Simulation summary

- a regular O atom (as a self-trapping site) near the interface of SiO2 on the polar faces of 4H-SiC (model 3), 1.0 Å into the amorphous SiO2 from interface 1, the Si face, (0001), of 4H-SiC against SiO2, at a site bonded to 2 Si: TASK (remark: one site in one model; shallow levels aren't counted) stable net charge throughout the forbidden gap of the 4H polytype of SiC 0.00 e